{"formula": "bare MgO(100)", "case": "surface Mg atom (bonded to 5 O, and to O of the adsorbate; 0.1 Å above the adsorbate-free surface's top heavy atom; one of 2 alike) beside intact adsorbed acetylacetone (enol), coverage 0.71 per nm²", "xc": "r2SCAN on r2SCAN+rVV10 geometries", "remark": "at best metastable, as a reacted form is lower", "Bader charge on Mg in the ground state [e]": 1.69, "final-state partial charge on Mg from Bader analysis, including the charge of the core hole [e]": 2.29}